{"formula": "second transition state in the aqueous cleavage of the Si-Br bond of Si(SiH3)3-Br (a cluster model of silicon after a halogen's etch) by water", "case": "4 further explicit waters, in pure water, associative path; at this point: Si-Br breaks and H transfer", "xc": "ωB97M-V/SMD//B3LYP-D4", "bond order (Wiberg) of the Si–Br linkage to the departing fragment": 0.19, "intrinsic atomic orbital partial charge on the central silicon atom [e]": 0.39, "IAO partial charge of the leaving bromine atom [e]": -0.73}